CuAlSSe [I212121] | sX-LDA | calculated widest gap near the Fermi level 2.679 eV | calculated gap between filled and empty levels 2.679 eV
Cd6HgSeTe6 [R3m] | r2SCAN+rVV10 | calculated widest gap near the Fermi level 0.494 eV | calculated gap between filled and empty levels 0.494 eV
monocalcium aluminate [P21/m], substitutional hydrogen on the oxygen site (H_O) (site 3 of 4), 12.5% H | DFT-HSE06 | calculated widest gap near the Fermi level 5.173 eV | net spin moment of the cell 1 μB | largest spin moment on one atom 0.129 μB
YSc5AlN7 [Cm], neutral scandium monovacancy (V_Sc) (site 4 of 5), 42-atom cell | DFT-PBEsol | calculated widest gap near the Fermi level 0.476 eV | calculated gap between filled and empty levels 0.000 eV